MoCu₃ (space group No. 47); r2SCAN+rVV10 (remark: doubtful); mean density of states in a window of roughly ±0.2 eV centred on EF: 0.579 states/eV per atom
V₃TiC₂Ge₂ (space group No. 156); HSE03 (remark: doubtful); mean density of states in a window of roughly ±0.2 eV centred on EF: 0.404 states/eV per atom
CsCl-type PdAl; WC; mean density of states in a window of roughly ±0.2 eV centred on EF: 0.312 states/eV per atom; mean carrier speed at the Fermi energy: 10.08 10⁵ m/s
Mn₂RhGe (space group No. 123); r²SCAN; mean density of states in a window of roughly ±0.2 eV centred on EF: 0.454 states/eV per atom; mean carrier speed at the Fermi energy: 4.575 10⁵ m/s; spin polarization near the Fermi level: -37.85 %; highest spin magnetic moment among all atomic sites: 3.845 μ_B
SrMgAl4 (space group P6/mmm), +2% uniaxial strain along [11-20]; SCAN; mean density of states in a window of roughly ±0.2 eV centred on EF: 0.436 states/eV per atom
RuPtCuAl (space group No. 216); r²SCAN; mean density of states in a window of roughly ±0.2 eV centred on EF: 0.872 states/eV per atom; mean carrier speed at the Fermi energy: 3.670 10⁵ m/s; Drude ħω_p (rms average over x, y and z): 5.452 eV; direction-averaged ρλ: 7.032 10⁻¹⁶ Ω m²
fcc Cu; r²SCAN; mean density of states in a window of roughly ±0.2 eV centred on EF: 0.286 states/eV per atom; mean carrier speed at the Fermi energy: 11.39 10⁵ m/s; Drude ħω_p (rms average over x, y and z): 9.257 eV; direction-averaged ρλ: 6.578 10⁻¹⁶ Ω m² [measured: plasma energy 9 eV (approximate, Drude plasma energy)]
BaCrNiAs₂ (space group No. 119); optPBE-vdW; mean density of states in a window of roughly ±0.2 eV centred on EF: 0.518 states/eV per atom; spin polarization near the Fermi level: 81.45 %; highest spin magnetic moment among all atomic sites: 2.366 μ_B
CaRh2Ge2 (space group I4/mmm); r²SCAN; mean density of states in a window of roughly ±0.2 eV centred on EF: 0.290 states/eV per atom; Drude ħω_p (rms average over x, y and z): 4.334 eV; intraband plasma energy for polarisation parallel to the basal plane: 3.814 eV; c-axis Drude plasma frequency: 5.220 eV; direction-averaged ρλ: 18.76 10⁻¹⁶ Ω m²; product of resistivity and electron mean free path in the ab plane: 21.94 10⁻¹⁶ Ω m²
MgCdInBi (space group No. 47), -2.4% uniaxial strain along [001], other dimensions held; LDA; mean density of states in a window of roughly ±0.2 eV centred on EF: 0.406 states/eV per atom; mean carrier speed at the Fermi energy: 9.580 10⁵ m/s; strain energy: 3.503 meV/atom; uniaxial stress (tension positive): -1.842 GPa
Pd3Cu2In (space group P-6m2); PBEsol; mean density of states in a window of roughly ±0.2 eV centred on EF: 0.997 states/eV per atom; polycrystalline shear modulus in the Voigt-Reuss-Hill approximation: 41.50 GPa; E_VRH: 113.8 GPa; C11: 195.1 GPa; C12: 128.2 GPa; C13: 110.9 GPa
PdAu₂Zn₂ (space group No. 166), at 6 GPa; LAK; mean density of states in a window of roughly ±0.2 eV centred on EF: 0.206 states/eV per atom
Ti₃Co (space group No. 194); PBEsol; mean density of states in a window of roughly ±0.2 eV centred on EF: 1.571 states/eV per atom
Hf₃WN₄ (space group No. 65); HISS; mean density of states in a window of roughly ±0.2 eV centred on EF: 0.151 states/eV per atom
Sc₃ZnC (space group No. 176), on the lattice of Sc3ZnO; PBEsol; mean density of states in a window of roughly ±0.2 eV centred on EF: 0.677 states/eV per atom
Mo₃Ru₄Al (space group No. 65); PBEsol; mean density of states in a window of roughly ±0.2 eV centred on EF: 0.628 states/eV per atom; polycrystalline shear modulus in the Voigt-Reuss-Hill approximation: 132.2 GPa; E_VRH: 342.7 GPa; VRH Poisson's ratio: 0.297; longitudinal sound velocity vl (polycrystalline): 6.558 km/s; vt (polycrystal): 3.526 km/s
PdAu2AgIn (space group P3m1); r²SCAN; mean density of states in a window of roughly ±0.2 eV centred on EF: 0.331 states/eV per atom
Ti₄IrAg (space group No. 123), at 4 GPa; PBEsol+SOC; mean density of states in a window of roughly ±0.2 eV centred on EF: 0.536 states/eV per atom
Hf₂C (space group No. 162), on the lattice of Nb2C; PBEsol; mean density of states in a window of roughly ±0.2 eV centred on EF: 0.844 states/eV per atom
Mg₄IrCu (space group No. 97), at 7.5 GPa; r²SCAN; mean density of states in a window of roughly ±0.2 eV centred on EF: 0.192 states/eV per atom
AlSc₂Zr (space group No. 123), on the lattice of MgSc2Zr; r2SCAN+SOC; mean density of states in a window of roughly ±0.2 eV centred on EF: 0.929 states/eV per atom; mean carrier speed at the Fermi energy: 2.564 10⁵ m/s
ZrTaGa (space group No. 129); HSE06; mean density of states in a window of roughly ±0.2 eV centred on EF: 0.581 states/eV per atom
HfCu₂ (space group No. 191); r²SCAN; mean density of states in a window of roughly ±0.2 eV centred on EF: 0.447 states/eV per atom; mean carrier speed at the Fermi energy: 4.753 10⁵ m/s
ordered Hf₀.₅Ti₀.₅Mo (space group No. 123); WC; mean density of states in a window of roughly ±0.2 eV centred on EF: 1.639 states/eV per atom; mean carrier speed at the Fermi energy: 3.824 10⁵ m/s
Y2PdAl6 (space group P-3m1); HSE06; mean density of states in a window of roughly ±0.2 eV centred on EF: 0.370 states/eV per atom
MgTi₂Ir (space group No. 225), on the lattice of MgSc2Ir; HSE06; mean density of states in a window of roughly ±0.2 eV centred on EF: 0.893 states/eV per atom; mean carrier speed at the Fermi energy: 2.389 10⁵ m/s
Ba₄SiP (space group No. 123); PBEsol; mean density of states in a window of roughly ±0.2 eV centred on EF: 0.753 states/eV per atom; polycrystalline shear modulus in the Voigt-Reuss-Hill approximation: 10.06 GPa; E_VRH: 26.91 GPa; C11: 41.44 GPa; C12: 27.39 GPa; C13: 13.87 GPa
antiperovskite Sc3InN (space group Pm-3m), -3.6% uniaxial strain along [110]; r²SCAN; mean density of states in a window of roughly ±0.2 eV centred on EF: 0.462 states/eV per atom; strain energy: 16.42 meV/atom; uniaxial stress (tension positive): -8.521 GPa
IrPdGeSi (space group No. 31); HISS+SOC; mean density of states in a window of roughly ±0.2 eV centred on EF: 0.107 states/eV per atom
Ag₂ZnGeTe₄ (space group No. 121); vdW-DF2; mean density of states in a window of roughly ±0.2 eV centred on EF: 0.327 states/eV per atom
CuAl₅ (space group No. 10); r²SCAN; mean density of states in a window of roughly ±0.2 eV centred on EF: 0.360 states/eV per atom
LuWO₄ (space group No. 65); PBEsol+U; mean density of states in a window of roughly ±0.2 eV centred on EF: 0.469 states/eV per atom